Computed values

Within GGA-PBEsol, W self-diffusion along the Σ13 (510)[001] symmetric tilt grain boundary in bcc W (remark: the same calculation in r2SCAN missed its lab check) is found to have a formation energy of the W vacancy of 1.71 eV and a formation energy of the W self-interstitial of 1.89 eV.